{"compound": "Mo diffusion in bulk fcc Rh", "method": "RPBE", "remark": "the same calculation in r2SCAN missed its lab check", "migration barrier of the pair of substitutional Mo and a vacancy on Rh sites [eV]": 2.06}